compound & system & method & remark & result \\
\hline
amorphous oxide with a metal composition of In:Ga:Zn = 4:2:3 & In atom (neighbours O at 2.09, 2.11, 2.13 and 2.14 Å; nearest metal Zn at 3.11 Å; 2.34 Å from the defect) at an O vacancy (charge +2; the missing O was bonded to 1 In, 1 Ga and 1 Zn; nearest metals In at 2.3 Å, Zn at 2.7 Å, Zn at 2.7 Å, Ga at 3.2 Å and Ga at 3.4 Å) & r2SCAN ΔSCF & not checked against measurements; a learned potential made the glass; includes a lasting rearrangement of the glass; without the cell's charged background, about 0.2 eV higher per unit of positive charge & E$_{B}$(In 3d) − ⟨E$_{B}$(In 3d, defect-free film)⟩ 0.66 eV \\
amorphous In-Ga mixed oxide with a molar In-to-Ga ratio of 2:1 & In atom (with a share of the trapped electrons; neighbours O at 2.16, 2.21, 2.39 and 2.52 Å; nearest metal In at 3.09 Å; 2.83 Å from the defect) at interstitial H (charge -1; as a hydroxyl; nearest metals In at 2.5 Å, Ga at 2.7 Å, In at 2.8 Å, In at 2.8 Å and Ga at 2.9 Å) & HSE06 ΔSCF on r2SCAN geometries & not checked against measurements; a learned potential made the glass; it may ionize in a larger cell; metals trap two of the electrons, and in HSE06 such forms are almost never as stable as charge +1; includes a lasting rearrangement of the glass; without the cell's charged background, about 0.2 eV higher per unit of positive charge & E$_{B}$(In 3d) − ⟨E$_{B}$(In 3d, defect-free film)⟩ -0.60 eV \\
a-HfO$_{2}$ on a-InGa$_{3}$Zn$_{2}$O$_{8}$ & In atom (bonded to 4 O at 2.02 to 2.10 Å; 3.0 Å from the defect's centre; 5.4 Å into the amorphous InGa3Zn2O8 from the interface) at an O vacancy with added 2 H (charge +2; 5.9 Å into the amorphous InGa3Zn2O8 from the interface) in a stack & PBEsol ΔSCF on HSE06 geometries & atoms' shifts narrowly missed their lab check; one small model of the interface; includes a wider rearrangement of the stack; atoms move off their sites; the passivant doesn't stay bonded at the defect & XPS binding-energy shift of In 3d from the same atom's defect-free value 0.26 eV; In 3d binding-energy shift excluding final-state screening, vs. the same atom with no defect 0.31 eV; final-state relaxation contribution to the In 3d BE shift vs. the same atom with no defect -0.05 eV \\
amorphous In-Zn mixed oxide with a molar In-to-Zn ratio of 5:1 & In atom (neighbours O at 2.05, 2.07, 2.09, 2.24 and 2.47 Å; nearest metal In at 3.13 Å), pristine, quenched model 7 & HSE06 ΔSCF on r2SCAN geometries & not checked against measurements; a learned potential made the glass & E$_{B}$(In 3d) − ⟨E$_{B}$(In 3d, defect-free film)⟩ 0.31 eV \\
a-Al$_{2}$O$_{3}$ on a-InGa$_{3}$Zn$_{2}$O$_{8}$ & In atom (bonded to 6 O at 2.06 to 2.43 Å; 2.4 Å from the defect's centre; 5.3 Å into the amorphous InGa3Zn2O8 from the other interface) at an O vacancy (charge +2; 6.5 Å into the amorphous InGa3Zn2O8 from the interface) in a stack & PBEsol ΔSCF on HSE06 geometries & atoms' shifts narrowly missed their lab check; one small model of the interface; includes a wider rearrangement of the stack; atoms move off their sites & ΔBE(In 3d) vs. the interior mean of defect-free amorphous InGa$_{3}$Zn$_{2}$O$_{8}$ 0.51 eV; indium 3d chemical shift excluding final-state screening, referred to the average photoemission line inside the amorphous InGa$_{3}$Zn$_{2}$O$_{8}$ film without the defect 0.48 eV; final-state contribution to the In 3d core-level shift relative to the mean line inside defect-free amorphous InGa$_{3}$Zn$_{2}$O$_{8}$ 0.03 eV \\
amorphous oxide with a metal composition of In:Ga:Zn = 1:3:2 & In atom (with a share of the trapped electrons; neighbours O at 2.07, 2.13 and 2.18 Å; nearest metal Zn at 2.80 Å; 1.58 Å from the defect) at an O vacancy (charge 0; the missing O was bonded to 1 In, 2 Ga and 1 Zn; nearest metals In at 1.6 Å, Ga at 2.0 Å, Zn at 2.1 Å, Ga at 2.2 Å and Zn at 3.6 Å) & HSE06 ΔSCF on r2SCAN geometries & not checked against measurements; a learned potential made the glass & E$_{B}$(In 3d) − ⟨E$_{B}$(In 3d, defect-free film)⟩ -0.64 eV \\
amorphous In-Ga mixed oxide with a molar In-to-Ga ratio of 1:2 & In atom (neighbours O at 2.06, 2.15, 2.18, 2.19, 2.20 and 2.29 Å; nearest metal Ga at 3.00 Å; 3.15 Å from the defect) at interstitial H (charge +1; as a hydroxyl; nearest metals Ga at 2.5 Å, Ga at 2.6 Å, Ga at 2.8 Å, Ga at 2.9 Å and In at 3.1 Å) & LAK ΔSCF on r2SCAN geometries & not checked against measurements; a learned potential made the glass; includes a lasting rearrangement of the glass; without the cell's charged background, about 0.2 eV higher per unit of positive charge & E$_{B}$(In 3d) − ⟨E$_{B}$(In 3d, defect-free film)⟩ -0.18 eV \\
amorphous oxide with a metal composition of In:Ga:Zn = 2:1:2 & In atom (with a share of the trapped electrons; neighbours O at 2.22, 2.26, 2.32 and 2.35 Å; nearest metal Zn at 2.97 Å; 1.72 Å from the defect) at an O vacancy (charge 0; the missing O was bonded to 3 In and 1 Zn; nearest metals In at 1.7 Å, Zn at 1.8 Å, In at 2.1 Å, In at 2.6 Å and Zn at 3.5 Å) & r2SCAN ΔSCF & not checked against measurements; a learned potential made the glass & E$_{B}$(In 3d) − ⟨E$_{B}$(In 3d, defect-free film)⟩ -0.08 eV \\
amorphous In-Zn oxide (In:Zn = 2:1) & In atom (with a share of the trapped electrons; neighbours O at 2.02, 2.06, 2.13 and 2.14 Å; nearest metal In at 3.05 Å; 3.73 Å from the defect) at an O vacancy (charge 0; the missing O was bonded to 3 In and 1 Zn; nearest metals In at 1.6 Å, Zn at 1.8 Å, In at 2.0 Å, In at 2.9 Å and In at 3.7 Å) & r2SCAN ΔSCF & not checked against measurements; a learned potential made the glass; includes a lasting rearrangement of the glass & E$_{B}$(In 3d) − ⟨E$_{B}$(In 3d, defect-free film)⟩ 0.23 eV \\
am-InGaZnO$_{4}$ & metal atom (of those within 4 Å) whose 1s level changes most at an O vacancy (charge +2) & HSE06 ΔSCF on r2SCAN geometries & not checked against measurements; a learned potential made the glass; without the cell's charged background, about 0.2 eV higher per unit of positive charge; some sites include a lasting rearrangement of the glass & average In 3d chemical shift for indium bonded to 4 O (9 sites, relative to the mean indium binding energy in the defect-free film) 0.59 eV; average In 3d chemical shift for indium bonded to 5 O (15 sites, relative to the mean indium binding energy in the defect-free film) 0.38 eV; Zn 2p ⟨ΔE$_{b}$⟩ over 36 Zn sites (zero at the mean Zn binding energy of the film without defects) 0.55 eV; Zn 2p binding energy minus its mean value in the defect-free film (minimum over 36 Zn sites) -0.75 eV; E$_{b}$(Zn 2p, highest of 36 Zn sites) − E$_{b}$(Zn 2p, defect-free film mean) 1.28 eV; average Zn 2p chemical shift for zinc bonded to 3 O (13 sites, relative to the mean zinc binding energy in the defect-free film) 0.83 eV \\
germanium (Ge) & C–In defect pair (CGe–InGe), at the measured lattice, charge -1, atom: In with 1 C at 2.27 Å and 3 Ge at 2.60 to 2.61 Å, part of the defect & HSE06 ΔSCF on r2SCAN geometries & such values missed their lab check, which had only other elements; one k-point can split like atoms by about 0.3 eV & ΔE$_{B}$(In 3d) relative to In_Ge (q = -1) 0.27 eV \\
amorphous oxide with a metal composition of In:Ga:Zn = 3:1:1 & In atom (with a share of the trapped electrons; neighbours O at 2.05, 2.06, 2.18 and 2.39 Å; nearest metal Ga at 2.66 Å; 1.82 Å from the defect) at an O vacancy holding one H (charge -1; as H on metal; the missing O was bonded to 3 In and 1 Ga; nearest metals Ga at 1.6 Å, In at 1.8 Å, In at 2.3 Å, In at 2.7 Å and In at 3.4 Å) & HSE06 ΔSCF on r2SCAN geometries & not checked against measurements; a learned potential made the glass; metals trap two of the electrons, and in HSE06 such forms are almost never as stable as charge +1; without the cell's charged background, about 0.2 eV higher per unit of positive charge & E$_{B}$(In 3d) − ⟨E$_{B}$(In 3d, defect-free film)⟩ -0.19 eV \\
am-In$_{2}$O$_{3}$ & In atom (with a share of the trapped electrons; neighbours O at 2.14, 2.20, 2.20, 2.28 and 2.30 Å; nearest metal In at 3.14 Å; 2.22 Å from the defect) at an O vacancy (charge 0; the missing O was bonded to 4 In; nearest metals In at 2.0 Å, In at 2.2 Å, In at 2.5 Å, In at 2.5 Å and In at 3.4 Å) & LAK ΔSCF on r2SCAN geometries & not checked against measurements; a learned potential made the glass; it may ionize in a larger cell & E$_{B}$(In 3d) − ⟨E$_{B}$(In 3d, defect-free film)⟩ -0.55 eV \\
amorphous In-Ga-Zn oxide (In:Ga:Zn = 4:1:1) & In atom (with a share of the trapped electrons; neighbours O at 2.06, 2.15 and 2.15 Å; nearest metal In at 2.74 Å; 4.9 Å from the defect) at interstitial H (charge -1; as a hydroxyl; nearest metals Zn at 2.5 Å, In at 2.5 Å, In at 2.7 Å, In at 2.8 Å and In at 3.0 Å) & r2SCAN ΔSCF & not checked against measurements; a learned potential made the glass; metals trap two of the electrons, and in HSE06 such forms are almost never as stable as charge +1; includes a lasting rearrangement of the glass; without the cell's charged background, about 0.2 eV higher per unit of positive charge & E$_{B}$(In 3d) − ⟨E$_{B}$(In 3d, defect-free film)⟩ -0.02 eV \\
amorphous In-Ga-Zn oxide (In:Ga:Zn = 2:3:1) & In atom (with a share of the trapped electrons; neighbours O at 2.09, 2.16, 2.31 and 2.54 Å; nearest metal In at 2.83 Å; 4.63 Å from the defect) at interstitial H (charge -1; as a hydroxyl; nearest metals In at 2.6 Å, Ga at 2.6 Å, In at 2.7 Å, Ga at 2.8 Å and In at 2.8 Å) & HSE06 ΔSCF on r2SCAN geometries & not checked against measurements; a learned potential made the glass; metals trap two of the electrons, and in HSE06 such forms are almost never as stable as charge +1; includes a lasting rearrangement of the glass; without the cell's charged background, about 0.2 eV higher per unit of positive charge & E$_{B}$(In 3d) − ⟨E$_{B}$(In 3d, defect-free film)⟩ -0.11 eV \\
amorphous InGaZnO$_{4}$ capped with amorphous SiO$_{2}$ (model no. 2) & In atom (bonded to 1 N at 2.07 Å and 4 O at 2.12 to 2.21 Å; bonded to the added N; 1.2 Å into the amorphous InGaZnO4 from the interface) at an O vacancy with 2 N in place of 2 O beside it (charge 0; 2.6 Å into the amorphous InGaZnO4 from the interface) in a stack & r2SCAN ΔSCF on HSE06 geometries & atoms' shifts narrowly missed their lab check; one small model of the interface; includes a wider rearrangement of the stack; atoms move off their sites & ΔBE(In 3d) vs. the interior mean of defect-free amorphous InGaZnO$_{4}$ -0.15 eV \\
amorphous In-Ga oxide (In:Ga = 1:5) & In atom (with a share of the trapped electrons; neighbours O at 2.19, 2.22, 2.32 and 2.33 Å; nearest metal Ga at 2.78 Å; 2.63 Å from the defect) at interstitial H (charge -1; as a hydroxyl; nearest metals Ga at 2.4 Å, In at 2.6 Å, Ga at 2.7 Å, Ga at 2.9 Å and Ga at 2.9 Å) & LAK ΔSCF on r2SCAN geometries & not checked against measurements; a learned potential made the glass; metals trap two of the electrons, and in HSE06 such forms are almost never as stable as charge +1; without the cell's charged background, about 0.2 eV higher per unit of positive charge & E$_{B}$(In 3d) − ⟨E$_{B}$(In 3d, defect-free film)⟩ -0.51 eV \\